Relaxed structures from a DFT study of Mn on Si's site at the 90° Shockley partial in Si (Fd-3m)

They can include metastable forms and reference structures, such as a clean host or a free molecule. Learned potentials proposed many of the starting structures, and made any amorphous part.

The defect in the dipole's cell (MnSi575, charge +1, net moment 3.9 μB), relaxed in r2SCAN:
576
Lattice="18.8433 -18.9121 -0.0004 21.0148 18.9121 -0.0003 0 0 15.3992" pbc="T T T"
Si 16.443 -12.997 0.042
Si 23.078 -12.992 0.044
Si 18.66 -12.208 0.036
Si 25.253 -12.159 0.037
Si 11.926 -9.854 0.029
Si 7.477 -6.656 0.049
Si 9.707 -5.788 0.045
Si 30.711 5.787 0.043
Si 32.94 6.656 0.045
Si 26.256 9.06 0.001
Si 28.496 9.857 0.031
Si 15.153 12.203 0.006
Si 21.755 12.212 0.035
Si 17.336 13.009 0.03
Si 23.971 12.999 0.045
Si 21.002 -16.153 0.098
Si 16.535 -15.359 0.081
Si 9.698 -3.372 0.066
Si 31.767 -2.859 0.111
Si 5.068 -2.749 0.105
Si 35.332 2.747 0.088
Si 8.648 2.898 0.128
Si 30.71 3.365 0.061
Si 4.338 3.567 0.1
Si 17.229 15.362 0.081
Si 23.87 15.359 0.087
Si 19.409 16.165 0.086
Si 37.885 -0.397 0.152
Si 2.478 0.402 0.186
Si 35.593 0.383 0.182
Si 4.737 -0.393 0.257
Si 31.29 -0.591 0.549
Si 9.092 0.62 0.531
Si 11.363 0.629 1.422
Si 29.042 -0.617 1.495
Si 15.749 -0.394 1.691
Si 24.636 0.414 1.747
Si 26.423 -3.593 1.821
Si 13.15 -3.473 1.823
Si 19.897 -3.541 1.833
Si 28.633 -2.904 1.804
Si 15.451 -2.74 1.819
Si 22.13 -2.736 1.828
Si 22.391 -0.384 1.781
Si 18.013 0.396 1.756
Si 18.288 2.746 1.815
Si 24.962 2.758 1.838
Si 11.777 2.912 1.781
Si 20.524 3.549 1.829
Si 13.991 3.6 1.8
Si 14.052 5.94 1.839
Si 15.29 -9.84 1.927
Si 21.941 -9.847 1.918
Si 28.519 -9.798 1.866
Si 17.521 -9.056 1.916
Si 24.138 -9.041 1.909
Si 30.738 -6.788 1.863
Si 17.556 -6.692 1.876
Si 24.159 -6.697 1.871
Si 13.085 -5.855 1.877
Si 19.788 -5.901 1.869
Si 26.364 -5.93 1.851
Si 27.257 3.505 1.855
Si 20.633 5.909 1.866
Si 27.331 5.878 1.894
Si 16.257 6.713 1.857
Si 22.865 6.7 1.878
Si 9.685 6.798 1.86
Si 16.276 9.061 1.89
Si 22.9 9.064 1.916
Si 11.903 9.809 1.865
Si 25.131 9.849 1.93
Si 18.477 9.856 1.91
Si 18.438 12.212 1.949
Si 17.68 -16.145 2.011
Si 19.882 -15.354 2.012
Si 13.085 -13.018 1.975
Si 19.777 -12.996 1.967
Si 15.312 -12.211 1.963
Si 21.977 -12.202 1.962
Si 10.814 -9.027 1.956
Si 10.828 -6.621 1.958
Si 32.914 -5.973 1.952
Si 6.321 -5.887 1.979
Si 32.852 -3.642 2.013
Si 6.247 -3.515 2.017
Si 34.983 -2.756 2.022
Si 8.469 -2.649 2.027
Si 31.949 2.66 2.022
Si 5.437 2.768 2.035
Si 34.171 3.522 2.007
Si 7.567 3.66 2.04
Si 7.505 5.992 1.968
Si 29.594 6.629 1.958
Si 29.61 9.034 1.957
Si 25.109 12.22 1.964
Si 20.637 13.005 1.961
Si 20.528 15.363 2.004
Si 22.729 16.152 2.016
Si 1.387 -0.401 2.091
Si 38.981 0.403 2.073
Si 34.604 -0.411 2.178
Si 5.808 0.421 2.203
Si 8.088 -0.312 2.389
Si 32.329 0.328 2.386
Si 12.377 -0.303 3.418
Si 28.041 0.319 3.478
Si 25.748 -0.394 3.625
Si 14.673 0.408 3.593
Si 29.647 -3.747 3.745
Si 25.421 -2.738 3.736
Si 12.027 -2.646 3.74
Si 19.078 -0.397 3.696
Si 21.329 0.412 3.711
Si 14.999 2.753 3.718
Si 17.221 3.543 3.742
Si 10.773 3.758 3.732
Si 18.635 -9.841 3.846
Si 25.223 -9.825 3.838
Si 27.42 -9.05 3.793
Si 14.167 -9.048 3.848
Si 20.85 -9.049 3.838
Si 14.197 -6.667 3.808
Si 20.882 -6.689 3.799
Si 27.423 -6.73 3.778
Si 29.643 -6.051 3.776
Si 16.451 -5.902 3.796
Si 23.096 -5.887 3.791
Si 16.551 -3.538 3.752
Si 23.2 -3.529 3.755
Si 18.811 -2.75 3.754
Si 28.394 2.664 3.758
Si 21.606 2.763 3.757
Si 23.865 3.554 3.767
Si 17.323 5.902 3.779
Si 23.969 5.917 3.804
Si 10.778 6.062 3.773
Si 12.998 6.741 3.771
Si 19.54 6.698 3.794
Si 26.222 6.687 3.821
Si 13.001 9.061 3.791
Si 19.572 9.058 3.83
Si 15.199 9.836 3.826
Si 21.787 9.85 3.844
Si 21.001 -16.152 3.944
Si 16.552 -15.349 3.932
Si 16.451 -12.988 3.893
Si 23.078 -12.993 3.893
Si 18.667 -12.202 3.887
Si 25.253 -12.159 3.886
Si 11.928 -9.848 3.88
Si 7.477 -6.655 3.9
Si 9.707 -5.788 3.895
Si 9.697 -3.371 3.916
Si 35.354 2.759 3.942
Si 30.725 3.386 3.913
Si 4.337 3.566 3.948
Si 30.716 5.8 3.895
Si 32.947 6.665 3.896
Si 26.254 9.065 3.855
Si 28.496 9.858 3.882
Si 15.171 12.169 3.867
Si 21.755 12.212 3.88
Si 17.345 13.001 3.882
Si 23.971 12.998 3.893
Si 17.244 15.355 3.932
Si 23.871 15.359 3.933
Si 19.422 16.162 3.939
Si 31.775 -2.883 3.953
Si 5.069 -2.748 3.952
Si 37.945 -0.393 4.022
Si 2.476 0.402 4.02
Si 8.646 2.896 3.978
Si 4.734 -0.393 4.098
Si 35.69 0.404 4.07
Si 31.331 -0.608 4.366
Si 9.089 0.618 4.381
Si 29.078 -0.612 5.32
Si 11.36 0.628 5.273
Si 15.747 -0.393 5.546
Si 28.65 -2.896 5.646
Si 22.425 -0.383 5.622
Si 18.009 0.398 5.616
Si 24.69 0.407 5.577
Si 11.776 2.911 5.633
Si 28.519 -9.798 5.715
Si 30.739 -6.785 5.71
Si 17.559 -6.689 5.726
Si 24.165 -6.692 5.72
Si 13.085 -5.854 5.728
Si 19.792 -5.899 5.72
Si 26.37 -5.922 5.697
Si 26.435 -3.583 5.664
Si 13.15 -3.472 5.674
Si 19.902 -3.538 5.682
Si 15.45 -2.74 5.671
Si 22.138 -2.733 5.676
Si 18.286 2.749 5.668
Si 24.976 2.754 5.682
Si 27.275 3.49 5.69
Si 13.99 3.599 5.652
Si 20.522 3.551 5.685
Si 14.052 5.939 5.693
Si 20.631 5.912 5.719
Si 27.339 5.869 5.738
Si 16.259 6.705 5.711
Si 22.864 6.702 5.733
Si 9.684 6.798 5.709
Si 16.282 9.049 5.748
Si 11.903 9.811 5.714
Si 13.09 -13.015 5.825
Si 19.783 -12.992 5.818
Si 15.317 -12.208 5.813
Si 21.982 -12.198 5.812
Si 15.293 -9.837 5.777
Si 21.945 -9.842 5.768
Si 17.524 -9.054 5.767
Si 10.814 -9.025 5.807
Si 24.142 -9.036 5.758
Si 10.828 -6.62 5.809
Si 32.922 -5.985 5.797
Si 6.319 -5.885 5.829
Si 7.504 5.991 5.818
Si 29.598 6.629 5.811
Si 29.61 9.035 5.809
Si 22.898 9.066 5.768
Si 18.481 9.85 5.76
Si 25.129 9.851 5.783
Si 18.448 12.204 5.798
Si 25.106 12.222 5.816
Si 20.645 13.001 5.812
Si 17.694 -16.14 5.864
Si 19.893 -15.348 5.863
Si 32.866 -3.656 5.853
Si 6.244 -3.512 5.867
Si 34.995 -2.761 5.865
Si 8.466 -2.648 5.877
Si 1.423 -0.399 5.944
Si 39.039 0.414 5.928
Si 31.962 2.659 5.866
Si 5.433 2.768 5.885
Si 34.182 3.526 5.857
Si 7.564 3.66 5.889
Si 20.541 15.357 5.853
Si 22.739 16.152 5.866
Si 34.636 -0.412 6.02
Si 5.798 0.42 6.052
Si 8.081 -0.311 6.239
Si 32.361 0.323 6.199
Si 12.373 -0.304 7.269
Si 28.084 0.327 7.33
Si 14.667 0.407 7.443
Si 19.099 -0.396 7.546
Si 25.786 -0.393 7.474
Si 27.423 -9.046 7.642
Si 20.887 -6.686 7.649
Si 27.428 -6.726 7.625
Si 29.647 -6.045 7.623
Si 16.453 -5.901 7.646
Si 23.102 -5.882 7.64
Si 29.66 -3.741 7.59
Si 16.555 -3.536 7.602
Si 23.209 -3.525 7.603
Si 18.817 -2.748 7.604
Si 25.432 -2.733 7.581
Si 12.025 -2.646 7.59
Si 21.362 0.407 7.559
Si 28.408 2.67 7.604
Si 14.997 2.752 7.569
Si 21.616 2.761 7.606
Si 17.219 3.542 7.595
Si 23.878 3.545 7.615
Si 10.772 3.76 7.583
Si 17.323 5.901 7.635
Si 10.777 6.066 7.624
Si 12.996 6.748 7.623
Si 19.539 6.7 7.647
Si 12.999 9.071 7.645
Si 16.456 -12.986 7.743
Si 23.079 -12.991 7.744
Si 18.671 -12.2 7.738
Si 25.254 -12.157 7.736
Si 11.93 -9.849 7.73
Si 18.638 -9.839 7.697
Si 25.225 -9.823 7.688
Si 14.168 -9.048 7.698
Si 20.853 -9.046 7.688
Si 7.475 -6.652 7.749
Si 14.198 -6.666 7.658
Si 9.706 -5.787 7.745
Si 30.723 5.793 7.746
Si 23.974 5.91 7.653
Si 26.227 6.677 7.667
Si 32.95 6.663 7.746
Si 19.572 9.06 7.684
Si 26.256 9.059 7.703
Si 15.2 9.836 7.678
Si 21.787 9.852 7.697
Si 28.494 9.862 7.73
Si 15.175 12.17 7.718
Si 21.756 12.213 7.735
Si 17.353 12.994 7.727
Si 23.971 13 7.746
Si 21.002 -16.151 7.799
Si 16.559 -15.346 7.783
Si 9.695 -3.371 7.767
Si 31.796 -2.894 7.787
Si 5.069 -2.748 7.806
Si 35.365 2.758 7.79
Si 8.645 2.898 7.828
Si 30.74 3.374 7.765
Si 4.338 3.567 7.8
Si 17.26 15.344 7.771
Si 23.87 15.361 7.788
Si 19.434 16.159 7.783
Si 37.984 -0.393 7.855
Si 2.477 0.403 7.887
Si 35.747 0.41 7.891
Si 4.735 -0.392 7.958
Si 31.403 -0.612 8.188
Si 9.086 0.62 8.231
Si 11.357 0.629 9.123
Si 29.155 -0.611 9.169
Si 15.747 -0.394 9.391
Si 24.74 0.397 9.443
Si 26.377 -5.916 9.545
Si 26.445 -3.578 9.509
Si 13.15 -3.473 9.523
Si 19.908 -3.538 9.532
Si 28.66 -2.881 9.491
Si 15.45 -2.74 9.52
Si 22.147 -2.733 9.526
Si 22.455 -0.386 9.48
Si 18.011 0.397 9.457
Si 18.288 2.747 9.516
Si 24.988 2.749 9.535
Si 11.774 2.911 9.482
Si 27.285 3.481 9.541
Si 13.989 3.599 9.501
Si 20.525 3.551 9.531
Si 14.052 5.939 9.542
Si 15.29 -9.842 9.627
Si 21.946 -9.841 9.619
Si 28.521 -9.79 9.566
Si 17.523 -9.057 9.616
Si 24.144 -9.033 9.608
Si 30.737 -6.763 9.567
Si 17.559 -6.691 9.576
Si 24.17 -6.688 9.569
Si 32.927 -5.982 9.648
Si 13.085 -5.854 9.578
Si 19.793 -5.899 9.569
Si 20.633 5.911 9.568
Si 27.342 5.863 9.588
Si 16.257 6.709 9.563
Si 22.866 6.701 9.579
Si 9.686 6.804 9.56
Si 16.28 9.055 9.603
Si 22.9 9.065 9.617
Si 11.902 9.827 9.569
Si 25.131 9.849 9.63
Si 18.479 9.854 9.613
Si 17.688 -16.144 9.719
Si 19.888 -15.351 9.717
Si 13.086 -13.03 9.674
Si 19.781 -12.993 9.67
Si 15.313 -12.217 9.663
Si 21.981 -12.198 9.663
Si 10.815 -9.025 9.656
Si 10.828 -6.62 9.658
Si 6.32 -5.886 9.68
Si 32.873 -3.652 9.698
Si 6.245 -3.513 9.719
Si 35.015 -2.775 9.7
Si 8.467 -2.648 9.728
Si 31.967 2.602 9.714
Si 5.437 2.77 9.736
Si 34.179 3.503 9.707
Si 7.567 3.663 9.74
Si 7.506 5.995 9.668
Si 29.597 6.635 9.653
Si 29.61 9.038 9.654
Si 18.443 12.209 9.655
Si 25.108 12.221 9.666
Si 20.641 13.004 9.665
Si 20.534 15.361 9.71
Si 22.733 16.154 9.721
Si 1.405 -0.399 9.808
Si 34.73 -0.422 9.827
Si 39.008 0.407 9.802
Si 5.803 0.422 9.907
Si 32.491 0.248 10.022
Si 8.084 -0.311 10.091
Si 12.375 -0.304 11.117
Si 28.194 0.303 11.236
Si 25.847 -0.419 11.342
Si 14.669 0.407 11.29
Si 25.448 -2.751 11.44
Si 12.026 -2.646 11.439
Si 19.091 -0.398 11.387
Si 21.349 0.408 11.393
Si 14.998 2.752 11.417
Si 17.22 3.542 11.443
Si 10.772 3.76 11.432
Si 18.634 -9.843 11.546
Si 25.234 -9.809 11.538
Si 14.167 -9.049 11.547
Si 20.85 -9.049 11.538
Si 27.434 -9.023 11.492
Si 14.199 -6.667 11.507
Si 20.886 -6.688 11.498
Si 27.443 -6.695 11.477
Si 29.662 -5.981 11.48
Si 16.452 -5.902 11.495
Si 23.103 -5.885 11.49
Si 29.685 -3.649 11.455
Si 16.554 -3.538 11.45
Si 23.215 -3.526 11.454
Si 18.816 -2.749 11.45
Si 28.422 2.668 11.461
Si 21.615 2.761 11.452
Si 23.876 3.548 11.459
Si 17.324 5.901 11.483
Si 23.974 5.912 11.5
Si 10.778 6.066 11.473
Si 12.997 6.745 11.47
Si 19.54 6.7 11.496
Si 26.227 6.679 11.514
Si 12.999 9.067 11.49
Si 19.572 9.06 11.534
Si 15.196 9.846 11.532
Si 21.787 9.851 11.546
Si 21.005 -16.149 11.65
Si 16.544 -15.357 11.636
Si 16.446 -12.996 11.595
Si 23.084 -12.986 11.594
Si 18.663 -12.205 11.588
Si 25.259 -12.147 11.586
Si 11.931 -9.849 11.578
Si 7.476 -6.655 11.6
Si 9.707 -5.787 11.595
Si 9.697 -3.371 11.616
Si 31.824 -2.741 11.572
Si 35.345 2.741 11.647
Si 30.738 3.393 11.59
Si 30.721 5.806 11.582
Si 32.949 6.663 11.592
Si 26.257 9.06 11.551
Si 28.496 9.858 11.581
Si 15.164 12.184 11.578
Si 21.755 12.213 11.585
Si 17.344 13.001 11.585
Si 23.971 12.999 11.596
Si 17.24 15.352 11.635
Si 23.87 15.36 11.639
Si 19.418 16.161 11.643
Si 5.068 -2.748 11.656
Si 37.934 -0.396 11.74
Si 2.477 0.404 11.739
Si 8.646 2.898 11.678
Si 4.341 3.571 11.65
Si 4.735 -0.392 11.808
Mn 30.953 -0.447 11.795
Si 35.667 0.383 11.795
Si 9.09 0.62 12.081
Si 11.361 0.629 12.972
Si 15.748 -0.394 13.239
Si 29.039 -0.571 13.285
Si 22.433 -0.387 13.307
Si 18.011 0.396 13.304
Si 24.705 0.401 13.26
Si 11.776 2.912 13.331
Si 13.991 3.599 13.35
Si 28.52 -9.79 13.414
Si 30.731 -6.769 13.405
Si 17.556 -6.695 13.425
Si 24.162 -6.696 13.422
Si 13.085 -5.855 13.427
Si 19.79 -5.903 13.417
Si 26.367 -5.927 13.404
Si 26.438 -3.594 13.38
Si 13.15 -3.473 13.372
Si 19.903 -3.541 13.378
Si 28.641 -2.873 13.383
Si 15.45 -2.741 13.368
Si 22.141 -2.736 13.372
Si 18.288 2.747 13.364
Si 24.98 2.75 13.377
Si 27.277 3.487 13.388
Si 20.524 3.55 13.379
Si 14.052 5.939 13.39
Si 20.633 5.911 13.417
Si 27.339 5.867 13.434
Si 16.258 6.709 13.412
Si 22.866 6.701 13.428
Si 9.685 6.805 13.408
Si 11.902 9.823 13.409
Si 13.067 -13.044 13.524
Si 19.779 -12.995 13.518
Si 15.299 -12.227 13.512
Si 21.979 -12.2 13.512
Si 15.284 -9.85 13.476
Si 21.943 -9.846 13.467
Si 17.517 -9.062 13.466
Si 10.814 -9.027 13.505
Si 24.139 -9.039 13.459
Si 10.828 -6.622 13.507
Si 6.32 -5.886 13.53
Si 32.893 -5.924 13.483
Si 32.821 -3.569 13.53
Si 31.898 2.612 13.548
Si 7.506 5.995 13.517
Si 29.598 6.626 13.504
Si 29.611 9.032 13.506
Si 16.279 9.055 13.451
Si 22.9 9.065 13.466
Si 25.131 9.849 13.479
Si 18.478 9.855 13.463
Si 18.441 12.211 13.505
Si 25.108 12.22 13.515
Si 20.64 13.003 13.515
Si 17.685 -16.146 13.568
Si 19.886 -15.352 13.565
Si 6.246 -3.514 13.568
Si 34.977 -2.75 13.561
Si 8.467 -2.648 13.577
Si 5.437 2.769 13.586
Si 34.14 3.483 13.554
Si 7.567 3.663 13.589
Si 20.531 15.359 13.56
Si 22.73 16.152 13.57
Si 1.404 -0.4 13.657
Si 34.462 -0.432 13.678
Si 39.008 0.407 13.652
Si 32.065 0.223 13.835
Si 5.804 0.422 13.756
Si 8.085 -0.311 13.94
Si 12.377 -0.304 14.966
Si 14.671 0.407 15.14
Si 27.929 0.355 15.121
Si 19.09 -0.398 15.234
Si 25.684 -0.399 15.212
Si 21.349 0.408 15.24
Si 27.421 -9.05 15.344
Si 20.879 -6.693 15.348
Si 27.424 -6.731 15.33
Si 29.643 -6.053 15.33
Si 16.451 -5.903 15.344
Si 23.093 -5.891 15.341
Si 29.649 -3.751 15.308
Si 16.554 -3.538 15.299
Si 23.194 -3.534 15.306
Si 18.816 -2.75 15.299
Si 25.413 -2.749 15.291
Si 12.027 -2.646 15.289
Si 28.369 2.681 15.329
Si 14.999 2.751 15.267
Si 21.613 2.76 15.3
Si 17.221 3.541 15.292
Si 23.873 3.548 15.306
Si 10.774 3.761 15.281
Si 17.324 5.899 15.331
Si 23.973 5.912 15.348
Si 10.778 6.067 15.321
Si 12.998 6.747 15.318
Si 19.54 6.699 15.345
Si 12.998 9.07 15.336
Si 18.631 -9.846 15.396
Si 25.223 -9.825 15.388
Si 14.164 -9.052 15.396
Si 20.847 -9.053 15.387
Si 14.197 -6.669 15.356
Si 26.226 6.679 15.364
Si 19.572 9.059 15.383
Si 15.19 9.86 15.368
Si 21.787 9.851 15.395
